ZnIn2S4 (P63mc), -1% uniaxial strain along [1-100] by LDA (remark: doubtful: the gap is so narrow that the bands may be crossed or inverted) → theoretical electronic band gap 0.1 eV [experiment: unstrained ZnIn2S4 (hexagonal, P63mc): optical gap 2.44 eV (powder, hydrothermal flower-like particles about 1 um across, approximate value, UV-vis diffuse reflectance)]
trigonal CdHgSSe (P3m1) by HSE06 → theoretical direct band gap 0.485 eV
hexagonal Nb6AlSiC4 (P-6m2) by revPBE → volume per atom 13 Å³/atom
monoclinic zinc metasilicate (C2/m), +3% [010] uniaxial strain, lateral dimensions fixed by rigid-ion Morse (force field) (remark: doubtful: it relaxed to a cell whose proportions differ from the given one's by over 8%; without LO-TO splitting) → highest-frequency Γ mode without LO–TO splitting 943 cm^-1
orthorhombic Ti2TaMoSe8 (Pmm2), +2.4% biaxial strain in (010), no Poisson relaxation by r2SCAN+rVV10 → density of electronic states g(E) within roughly 0.4 eV on either side of the Fermi level 0.497 states/eV per atom
orthorhombic silicon(IV) selenide (Ibam), +1.5% (100) biaxial strain by PET-OMat-S+D3(BJ) (machine-learned potential) → wavenumber of the lowest-lying optical phonon at the Brillouin zone centre (negative if imaginary) 35.65 cm^-1
tetragonal zirconium oxide sulfide (P-4m2) by GW (G0W0 from PBEsol) → theoretical direct band gap 2.417 eV
hexagonal B2NP (P-6m2) by MACE-MPA-0+D3(BJ) (machine-learned potential) (remark: doubtful: it relaxed to a cell whose proportions differ from the given one's by over 8%) → formation enthalpy 0.1 eV/atom